Simulation summary

NH3/Ir(100) adsorption system
functional: detailed balance with unit sticking on optB88-vdW//rev-vdW-DF2
remark: the same calculation in rev-vdW-DF2 missed its lab check on binding energies
log10 of the desorption rate constant in s⁻¹ (200 °C): 1.9
log10 of the desorption rate constant in s⁻¹ (300 °C): 4.1
log10 of the desorption rate constant in s⁻¹ (400 °C): 5.7

AlAs, H_i center, net spin 0 μB at charge +1 and 1 μB at charge 0
functional: HSE06
remark: one charge is never the lowest (negative U); one vibration describes it poorly; from an extrapolated curve; such values missed their lab check
Huang Rhys factor (charge 0, from the geometry of charge +1): 28

adsorbate-free Co(0001), surface Co atom (bonded to 9 Co, and to Mo of the adsorbate; 0.1 Å below the adsorbate-free surface's top heavy atom) beside the adsorbed product of the step MoO2Cl2 → MoO2Cl* + Cl*, coverage 1.19 per nm²
functional: r2SCAN+rVV10
remark: the product may have lower forms
shortest bond length Co-Co: 2.35 Å
longest bond length Co-Co: 2.61 Å
bond length Co-Mo (to the adsorbate): 2.27 Å

the reaction CH3CH2OH* → CH3CH2O* + H* on Mo(110) precovered with 2.3 (EtCp) per nm², 1.75 nm² cell
functional: optB88-vdW//rev-vdW-DF2
remark: not checked against measurements
reaction energy (each species adsorbed separately): -1.82 eV

β-Si3N4(0001) (NH2: 6.0/nm², NH: 6.0/nm²), reaction N-SiH(NMe2)2* + NH2 → N-SiH(NMe2)(NMeCH2)* + NH3 (hydrogen abstraction by a radical; following N-H* + SiH(NMe2)3 → N-SiH(NMe2)2* + HNMe2; the grafted Si is bonded to one NH of the surface), 1.50 nm² cell
functional: RPBE//r2SCAN+rVV10
remark: not checked against measurements; a lower path may exist
activation barrier (from the adsorbed state): -0.01 eV
transition-state energy (relative to the separated reactants): -0.08 eV
reverse barrier (from the adsorbed products): 0.73 eV
overall barrier (largest rise from any state to a later one, desorption included): 0.01 eV

gas-phase dissociative ionization e⁻ + SbH2(OSiMe3) → SbH(OSiMe3)⁺ + H + 2 e⁻
functional: PBE0-D3(BJ)//ωB97X-D3(BJ)
remark: not checked against measurements
thermochemical threshold energy at 0 K: 10.14 eV

bare TiN(100), band of the Ti-Cl stretch of Cl bonded to Ti (one mode per cell) at the reacting site after the step HfCl4 → HfCl3* + Cl*, 1.2 nm² cell
functional: rev-vdW-DF2
remark: not checked against measurements; the product may have lower forms; less sure, as it couples to atoms that were held
infrared intensity (per cell, field normal to the surface): 9.2 km/mol

short-circuited Mo(110)/ZrO2(001)/Mo(110) capacitor with a polar Pca2_1 film, 8 cation planes thick, bcc Mo strained to fit the film, abrupt single-domain model, polarization counted from cubic fluorite, with 1/2 N added for each outermost cation at its top interface, polarized toward the top interface
functional: r2SCAN+rVV10
remark: the same calculation in HSE06 missed its lab check
electron barrier (interface that the polarization points away from): 1.37 eV
electron barrier (interface that the polarization points toward): 0.83 eV
hole barrier (interface that the polarization points away from): 3.07 eV
hole barrier (interface that the polarization points toward): 3.60 eV

O/RuAl(110) (single adatom, bare surface)
functional: r2SCAN+rVV10
remark: this method missed its lab check on barriers; the slab's magnetism may be an artefact
hopping diffusion barrier in the easiest direction: 0.746 eV

amorphous In-Ga-Zn oxide (In:Ga:Zn = 1:4:1), O atom (bonded to 1 In, 2 Ga and 1 Zn; to 2 Ga and 1 Zn without the defect; 3.25 Å from the defect) at interstitial H (charge +1; as a hydroxyl; nearest metals Ga at 2.4 Å, Zn at 2.5 Å, Ga at 3.1 Å, Ga at 3.2 Å and Ga at 3.3 Å)
functional: HSE06 on r2SCAN geometries
remark: such values missed their lab check; a learned potential made the glass; includes a lasting rearrangement of the glass; the sign means little, as η is near 1
quadrupole coupling C_Q of ¹⁷O: -4.39 MHz

SiO2/Si0.75Ge0.25(001) strained to Si, Si dangling bond (backed by two Si and one Ge, a centre of the Pb family) with added Cl near the interface, 0.9 Å into the Si0.75Ge0.25 from interface 1
functional: HISS
remark: one site in one model; the site was built around H, so may be tight; a lower structure may be missing; not checked against measurements
passivation reaction energy (negative if exothermic) exchanging atoms with Cl2 molecules (Fermi level at mid-gap of Si0.75Ge0.25): -2.66 eV
passivation reaction energy (negative if exothermic) from HCl, releasing 1/2 H2 (Fermi level at mid-gap of Si0.75Ge0.25): -1.64 eV

antipolar orthorhombic (Pbca) ZrO2 doped with 3.12 cat.% Be, charge-compensated by oxygen vacancies on 1.56% of the O sites, clamped to the polar phase's (111) plane at +2% biaxial strain, in its own lowest orientation, one quasi-random Zr31BeO63 cell
functional: r2SCAN+rVV10
remark: not checked against measurements
shortest edge of the pseudocubic cell: 5.089 Å
middle edge of the pseudocubic cell: 5.129 Å
longest edge of the pseudocubic cell: 5.317 Å

reaction Al(CH2CHCH2)(N(CH3)2)* → Al(N(CH3)2)* + CH2CHCH2* on Al-terminated Ni2Al3(10-11)
functional: r2SCAN+rVV10//rev-vdW-DF2
remark: the same calculation in rev-vdW-DF2 missed its lab check; the barrier may be too low, as DFT didn't follow the whole path
activation barrier from the adsorbed reactant: 1.17 eV

first transition state in the aqueous cleavage of the Si-O bond of Si(OH)3-OH by H3PO4, 4 further explicit waters, etchant at 1 mol/L, associative path; at this point: Si-O forms
functional: B3LYP-D4/C-PCM
Si-O distance (bond to the leaving group): 1.671 Å
magnitude of the imaginary frequency: 137 cm-1
Si-O distance (forming bond): 2.230 Å
angle between the forming bond and the bond to the leaving group: 82 degrees

AlN(0001) with 0.75 F per top-layer Al atom, Hf atom (bonded to 4 N, and to 2 F of the surface) of intact adsorbed Hf(NMe2)4, coverage 1.00 per nm²
functional: r2SCAN ΔSCF on r2SCAN+rVV10 geometries
remark: its lab check passed, but had no case like this; the slab has an unscreened polarization field; partly dissociated, with a bond stretched by over 18%; the slab's own field lowers the top's lines by roughly 0.55 eV against the substrate's; its calibration, in a metal, may not carry over; a bond of the surface opens; less sure for a transition metal in a compound
core-level Hf 4f7/2 binding energy (from the vacuum level of the adsorbate-free surface, calibrated to one measured line): 22.21 eV

zinc-blende SiGe, P_Ge–P_Si, an ordered alloy, charge +1, spin 1/2, about C3v symmetry, nucleus: Ge with 4 Si at 2.40 Å, 5.98 Å from the atom with the most spin, mean of 3 alike
functional: r2SCAN on HSE06 geometries
net spin on the atom (in its Voronoi cell): 0.012 electrons

α-Al2O3, As_Al center, net spin 0 μB at charge -2 and 1 μB at charge -3
functional: r²SCAN
remark: one charge is never the lowest (negative U); such values missed their lab check
relaxation energy (charge -2, from the geometry of charge -3): 2.02 eV
Huang Rhys factor (charge -2, from the geometry of charge -3): 44
effective phonon energy (charge -2, along the -2/-3 configuration coordinate): 40 meV
effective phonon energy (charge -3, along the -2/-3 configuration coordinate): 38 meV
emission width at 0 K (hole capture at charge -3): 0.73 eV

pre-reaction complex of the gas-phase protolysis BBr3 + HN(CH3)2 → BBr2N(CH3)2 + HBr, singlet
functional: ωB97X-D3(BJ)
entropy at 298 K and 1 bar relative to the separated reactants: -176.4 J/(mol K)
total Hirshfeld charge on the first reactant's atoms: -0.40 e

gaseous ClF, name: chlorine monofluoride
functional: binary-encounter-Bethe (BEB) theory on G0W0 levels//ωB97X-D3(BJ)
remark: not checked against measurements
electron-impact ionization rate coefficient (Maxwellian electrons, kT = 2 eV): 3.6e-17 m³/s
electron-impact ionization rate coefficient (Maxwellian electrons, kT = 3 eV): 4.2e-16 m³/s
electron-impact ionization rate coefficient (Maxwellian electrons, kT = 5 eV): 3.6e-15 m³/s
electron-impact ionization rate coefficient (Maxwellian electrons, kT = 10 eV): 2.3e-14 m³/s

α-cristobalite SiO2(101) surface with 4.9 single silanols/nm², etch step (*O)SiF3 + FNO(g) → *ONO + SiF4(g) (FNO breaking the last Si-O back bond; once the site has reacted with 2 HF), 1.63 nm² cell
functional: r2SCAN+rVV10
remark: this method missed its lab check on barriers; a lower path may exist; the saddle may be that of another motion
activation barrier (from the adsorbed state): 0.56 eV
transition-state energy (relative to the separated reactants): -0.01 eV
reverse barrier (from the adsorbed products): 0.29 eV

reaction of GaF2I with HI to form GaFI2 and HF in the gas phase
functional: PW6B95-D3(BJ)//ωB97X-D3(BJ)
reaction enthalpy at 298 K: -46.2 kJ/mol

bare Pt(111) substrate, ordered monolayer of the phosphonic acid C12H27O3P (R-PO(OH)2 → RPO3* + H2, R = dodecyl), 5 molecules per nm², 1 per cell
functional: optB88-vdW on rev-vdW-DF2 geometries
remark: this kind of calculation missed its lab check; such changes were mostly too negative; noisy by about 0.05 eV
change in work function on coating: -1.70 eV

interstitial H near the SiO2/Ge(001) interface, 5.6 Å into the amorphous SiO2 from interface 2, bonded to 1 O at charge +1, bonded to 1 Si at charge -1
functional: HSE06
remark: one site in one model; its depth differs with its charge
net spin moment (charge state +1): 0.00 μB
length of the H atom's shortest bond, to O (charge state +1): 1.006 Å
intrinsic atomic orbital (IAO) charge of the H atom (charge state +1): 0.42 e

Sc2O3 in non-crystalline form, one Kr atom, at one cell's lowest site, centred 2.29 Å from the nearest atom of the undisturbed glass, closest contact Kr to Sc 2.64 Å
functional: r2SCAN+rVV10
remark: not checked against measurements; a learned potential made the glass; bonds of the glass change
solution energy (from the free gas, negative if bound): 2.23 eV
zero-point correction to the solution energy: 0.03 eV

hexagonal Ti2AlC (space group No. 194), V_C–He complex, He next to 3 Ti, including the vacancy's formation, He taken from He gas, removed C referred to the pure element
functional: PBEsol on rescaled r2SCAN geometries
remark: not checked against measurements
solution energy (without zero-point energy): 5.23 eV
solution energy (with zero-point energy from r2SCAN): 5.31 eV

initially bare wurtzite ZnO(10-10), then modified (O replaced by 2 F: 4.5 per nm²), recoil ejection of ZnF from the surface, kick along the outward normal to the group ZnF as a whole with ligands that it shared with its neighbours, which has 1 Zn-O, 4 Zn-F and 1 F-Zn bonds to the surface and whose Zn lies 0.88 Å below the highest atom, 1.34 nm² cell at 0 K
functional: r2SCAN+rVV10 on r2SCAN geometries
remark: not checked against measurements
frozen-atom removal energy (to take neutral ZnF far away with every atom frozen): 8.63 eV

amorphous In-Zn-O with In:Zn = 1:2, Zn atom (bonded to 4 O at 1.88 to 1.96 Å), defect-free, quenched sample 4
functional: LAK on r2SCAN geometries
remark: such values missed their lab check; a learned potential made the glass
quadrupole coupling C_Q of ⁶⁷Zn: 19.1 MHz

Ge at an interstitial site near the interface between HfO2/SiO2 and strained Si0.75Ge0.25(001) (in-plane lattice parameter of Si), 7.0 Å into the Si0.75Ge0.25 from interface 4, the lower (001) face of Si0.75Ge0.25 against SiO2, bonded to 2 Ge + 4 Si at charge +2, bonded to 3 Si at charge -2
functional: HISS
remark: one site in one model; the same calculation in HSE06 missed its lab check
effective correlation energy U (charge +1): -0.43 eV
effective correlation energy U (charge 0): 0.95 eV

amorphous InGaZnO4 with 6.9 OH/nm², band of the O-H stretch of hydrogen-bonded OH bonded to Ga and In (one mode per cell) at the reacting site before the step O-H* + O-AlCl2* → (O)2AlCl* + HCl (earlier: AlCl3 monomer binds at O-H and loses Cl as HCl), 1.2 nm² cell
functional: r2SCAN+rVV10
remark: not checked against measurements; one small patch, and a learned potential made the glass; other bonds also changed, which the equation doesn't show
infrared intensity (per cell, field normal to the surface): 15 km/mol

gas-phase dissociative electron attachment e⁻ + NiH(dmamp) → NiH + dmamp⁻, dmamp: 1-dimethylamino-2-methyl-2-propoxo
functional: ωB97M-V//ωB97X-D3(BJ)
remark: not checked against measurements
thermochemical threshold energy at 0 K: 1.67 eV

HfZrO4 (space group Pc), vacancy of O next to a vacancy of Zr, on the O site with 1 Hf + 2 Zr neighbours at a mean 2.11 Å, net spin 1 μB at charge -1 and 0 μB at charge -2
functional: r²SCAN
remark: one charge is never the lowest (negative U); such values missed their lab check
emission width at 0 K (electron capture at charge -1): 0.58 eV

oxygen vacancy near the Al2O3/In0.5Ga0.5As(110) interface, 0.3 Å into the amorphous Al2O3 from interface 1, the upper (110) face of In0.5Ga0.5As against Al2O3
functional: HISS
remark: one site in one model; shallow levels aren't counted; includes a wider rearrangement of the stack; the carrier is trapped on other atoms nearby
stable charge with the Fermi level at the VBM of In0.5Ga0.5As: 1 e
stable charge with the Fermi level at the CBM of In0.5Ga0.5As: 0.00 e